Simulation summary

crystal & system & method & remark & result \\
\hline
Lu3Si5 on Si(001), with segregated Sr & - & r2SCAN with HSE06 band edges & this method failed its lab check & electron barrier height 0.03 eV; hole barrier height 1.08 eV \\
ReSi on CdTe(001) & - & r2SCAN with HSE06 band edges & this method failed its lab check & electron barrier height 0.53 eV; hole barrier height 0.71 eV \\
TiGe$_2$ contact on ZnO(000$\bar{1}$) & - & r2SCAN with HSE06 band edges & this method failed its lab check & electron barrier height 0.27 eV; hole barrier height 2.23 eV \\
Pd(001)/Al-terminated LiAlO$_2$(101) stack & - & r2SCAN+rVV10 with HSE06 band edges & - & electron barrier height 3.58 eV \\
Os(0001)/corundum-structured Al$_2$O$_3$(0001) stack & - & r2SCAN+rVV10 with HSE06 band edges & - & electron barrier height 5.90 eV \\
cubic Pd$_3$Sn(110)/monoclinic Ga$_2$O$_3$(100) Schottky contact & - & r2SCAN+rVV10 with HSE06 band edges & this method failed a lab check: a barrier's change between two metals on one substrate & electron barrier height 0.49 eV; hole barrier height 3.68 eV \\
orthorhombic TiSi(001)/orthorhombic ZnGeN$_2$(100) Schottky contact & - & r2SCAN+rVV10 with HSE06 band edges & this method failed a lab check: a barrier's change between two metals on one substrate & electron barrier height 1.34 eV; hole barrier height 1.93 eV \\
rutile IrO$_2$(101)/hexagonal BeO(10$\bar{1}$0) Schottky contact & - & r2SCAN+rVV10 with HSE06 band edges & this method failed a lab check: a barrier's change between two metals on one substrate & electron barrier height 6.57 eV; hole barrier height 3.02 eV \\
fcc Ag(111)/cubic Mg$_2$Sn(111) Schottky contact & - & r2SCAN+rVV10 with HSE06 band edges & this method failed a lab check: a barrier's change between two metals on one substrate & electron barrier height 0.05 eV; hole barrier height -0.01 eV \\
B in place of Ge or Si at the interface of C49-TiSi2(010) on Si0.5Ge0.5(001) & 1.62×10¹⁴ per cm² & HSE06 hybrid DFT & another sort of site lies lower; the Fermi level reaches a band edge; an idealized interface; the same calculation in r2SCAN failed its lab check & electron SBH 1.03 eV; Φ$_{Bp}$ -0.10 eV \\
TaN(10$\bar{1}$1) (P$\bar{6}$m2)/trigonal Ge$_2$Sb$_2$Te$_5$(0001) Schottky contact & - & r2SCAN+rVV10 with HSE06 band edges & this method failed a lab check: a barrier's change between two metals on one substrate & electron barrier height -0.14 eV; hole barrier height 0.47 eV \\
Ru(0001) on SnO2-ended BaSnO3(001) (cubic perovskite structure) & - & r2SCAN+rVV10 with HSE06 band edges & - & electron barrier height -0.11 eV \\
HfRh contact on SiGe(001) & - & r2SCAN with HSE06 band edges & this method failed its lab check & electron barrier height 0.65 eV; hole barrier height 0.38 eV \\
fcc Pb(100)/tetragonal PtS(101) Schottky contact & - & r2SCAN+rVV10 with HSE06 band edges & this method failed a lab check: a barrier's change between two metals on one substrate & electron barrier height 0.81 eV; hole barrier height 0.75 eV \\
monolayer PdSe2 on Ir(111) & - & r2SCAN+rVV10 with HSE06 band edges & the sheet didn't stay whole; this method failed a lab check: a barrier's change between two contacts, against spectra & electron barrier height 1.084 eV; hole barrier height 1.161 eV \\
Cr$_3$Si contact on Si(001), with segregated La & - & r2SCAN with HSE06 band edges & this method failed its lab check & electron barrier height 0.38 eV; hole barrier height 0.74 eV \\
TiSi2 on InAlAs2(001) & - & r2SCAN with HSE06 band edges & this method failed a lab check: a barrier's change between two contacts on one III–V crystal; this method failed a lab check: a barrier's change between two nitrides or other such compounds on Si or Ge & electron barrier height 0.54 eV; hole barrier height 0.82 eV \\
Na(110) on ZrO2(111) (baddeleyite structure) & - & r2SCAN+rVV10 with HSE06 band edges & - & electron barrier height 0.52 eV \\
Mo(110) on Hf-ended SrHfO3(101) (orthorhombic perovskite structure) & - & r2SCAN+rVV10 with HSE06 band edges & - & electron barrier height 1.99 eV \\
HfRh contact on Ge(111) & - & r2SCAN with HSE06 band edges & this method failed its lab check & electron barrier height 0.69 eV; hole barrier height -0.03 eV \\
cubic YIr$_2$(111)/tetragonal MgF$_2$(101) Schottky contact & - & r2SCAN+rVV10 with HSE06 band edges & this method failed a lab check: a barrier's change between two metals on one substrate & electron barrier height 2.41 eV; hole barrier height 7.22 eV \\
fcc Au(111)/monoclinic Ba$_2$ZnO$_3$(010) Schottky contact & - & r2SCAN+rVV10 with HSE06 band edges & this method failed a lab check: a barrier's change between two metals on one substrate & electron barrier height 3.63 eV; hole barrier height 0.84 eV \\
Tb contact on In$_2$AsP(110) & - & r2SCAN with HSE06 band edges & this method failed a lab check: a barrier's change between two contacts on one III–V crystal; this method failed a lab check: a barrier's change between two nitrides or other such compounds on Si or Ge; 4f levels left out & electron barrier height -0.14 eV; hole barrier height 0.89 eV \\
junction between (101)-oriented TiSi and (001)-oriented Si & - & r2SCAN meta-GGA & an idealized interface; this method failed its lab check & electron SBH 0.44 eV; Φ$_{Bp}$ 0.34 eV \\